Calculated properties

Task: estimate the PBEsol+DMFT result for CrWPt6 (P-6m2).
Answer: largest persistent d-electron local moment in the paramagnet 3.763 μ_B and maximum instantaneous local moment of a d shell 3.957 μ_B

Q: What does DFT (LDA) give for AuBi (No. 51)?
A: The near-Fermi-level density of states (DOS, window half-width ≈ 0.2 eV) is 0.487 states/eV per atom.

Task: estimate the DFT-PBEsol result for Zr4C (No. 221).
Answer: ΔE_f -0.3 eV per atom

Q: What does DFT-PBEsol give for HfCdMg2 (P4/mmm)?
A: The ΔE_f is 0.0 eV per atom.

Task: estimate the PET-OMAD-S (machine-learned potential) result for TlSbSeTe (R3m) (remark: without LO-TO splitting).
Answer: highest phonon wavenumber at q = 0 (without LO–TO splitting) 148 cm^-1

Q: What does WC give for FeCo3Al2 (P4/mmm) (+1% uniaxial strain along [001], other dimensions held)?
A: The calculated E_gap is 0.0 eV.

Q: What does DFT-PBEsol give for NaLi2AcP2 (No. 164)?
A: The ΔE_f is -0.9 eV per atom.

Task: estimate the DFT-r2SCAN result for La4Co2ZnCd2 (No. 6) (-1.5% biaxial strain in the (001) plane).
Answer: lattice parameter a 7.435 angstrom, cell parameter along the b axis 3.799 angstrom, c 8.246 angstrom, volumetric mass density 7.247 g cm⁻³, average nearest-neighbor distance 2.755 angstrom and minimum first-shell distance around Cd 2.932 angstrom

Task: estimate the TM result for RuZrNbN2 (No. 160) (-1% uniaxial strain along [0001]).
Answer: calculated E_gap 0.0 eV

Task: estimate the DFT-HSE06 result for Rb2CuPo2 (No. 72).
Answer: near-Fermi-level density of states (DOS, window half-width ≈ 0.2 eV) 0.637 states/eV per atom

Q: What does DFT-r2SCAN give for Cu2AgAsSeS3 (Cm)?
A: The 50th-percentile optical transition energy is 2.593 eV.

Task: estimate the DFT-PBEsol result for MgHg2SSe2 (P3m1) (on the lattice of MgCd2SSe2).
Answer: near-Fermi-level density of states (DOS, window half-width ≈ 0.2 eV) 0.399 states/eV per atom

Task: estimate the DFT-HSE06 result for CrRh12Zn3 (No. 123) (on the lattice of CrPt12Zn3).
Answer: near-Fermi-level density of states (DOS, window half-width ≈ 0.4 eV) 0.716 states/eV per atom, spin polarisation of the electronic states near the Fermi level 11.23 % and maximum local spin moment 3.267 μ_B

Q: What does DFT-PBEsol give for NiPtGe4 (No. 18)?
A: The K_0 is 126 GPa.

Task: estimate the r2SCAN+D3(BJ)-ATM result for V2Ga (No. 63) (remark: doubtful: the cells may differ in a second way, such as a distortion that only some of them made, so their differences needn't come from the stated change).
Answer: ΔE_f -0.2 eV per atom

Task: estimate the DFT-HSE06 result for Hf2ZrTiO8 (C2/m) (+1% biaxial strain in the (001) plane).
Answer: calculated E_gap 4.1 eV